compound	theory	remark	result
migration of Co atoms through the bulk iridium lattice	DFT (r2SCAN)	this method missed its lab check	energy of the substitutional Co above the most stable state of Co there 0.00 eV; energy of the pair of substitutional Co and a vacancy on Ir sites above the most stable state of Co there 1.66 eV
Co diffusion along the Σ7 (0001) twist grain boundary in hcp Ru	RPBE	the same calculation in r2SCAN missed its lab check	energy of the substitutional Co above the most stable state of Co there 0.00 eV; energy of the pair of substitutional Co and a vacancy on Ru sites above the most stable state of Co there 1.73 eV